crystal; system; functional; d_min(O–Mo), adsorbate O to surface Mo [angstrom]; r_max(C–C), adsorbate-internal bonds [angstrom]; r(C–O) within the adsorbate [angstrom]
CH3CH(CH3)OH adsorbed on Mo(110) precovered with 2.7 CH2CHCH2 per nm²; 1.12 nm² cell; rev-vdW-DF2; 2.40; 1.52; 1.46